Computed values

At the SevenNet-0 (machine-learned potential) level, a neutral germanium-site vacancy (V_Ge) (next to 1 Si and 3 Sn) in SnSiGe2 (R3m, rhombohedral) (28-atom supercell, elemental reference states) shows a formation energy of 0.53 eV.